Simulation summary

Compound & Symmetry & Case & Theory & Remark & Result \\
\hline
TiMo & Cmmm & (010) surface, 18.4 Å film & DFT-PBE & doubtful: it includes the strain energy of another functional's geometry & surface energy γ 2.18 J/m² \\
Li₂TaNbO₆ & R3̄, #148 & - & DFT-PBE & doubtful: the cell's symmetry or starting geometry may have kept it from a lower structure & computed energy gap 2.82 eV \\
In2AlSb2As & Imm2 & (100) surface, 6.6 Å film & r²SCAN+D3(BJ) & - & electron affinity (EA) 4.58 eV \\
HfPt₃S₃Te₄Se & - & 2D sheet & CHGNet 0.3.0 (machine-learned potential) & - & enthalpy of mixing from the two-dimensional end members HfPt₃S₃Se₅ and HfPt₃S₃Te₅ of the same structure type 2.628 meV atom⁻¹ \\
VPt3 & Pm-3m & (111) surface, 9.1 Å film & DFT-PBE & - & net magnetization 0.22 Bohr magnetons per atom \\
ordered Ge₁.₅Sn₁.₅N₄ & R3̄m, #166 & Al_Sn defect, 1 of 6 replaced & DFT (LDA) & doubtful: the moment doesn't fit the electron count, so bands are partly filled on this k-mesh & computed largest gap near E_F 0.815 eV; computed HOMO-LUMO energy gap ΔE_HL 0.000 eV \\
Zr₂TaC₂N & I4/mmm, #139 & V_N (q = 0) defect, 30 atoms per supercell & MS2 & - & density of states within about 0.4 eV of the Fermi energy 0.266 states/eV per atom \\
orthorhombic perovskite BaZrS₃(100) slab & - & film thickness 14.2 Å & DFT-r2SCAN & - & electron affinity (EA) 4.61 eV \\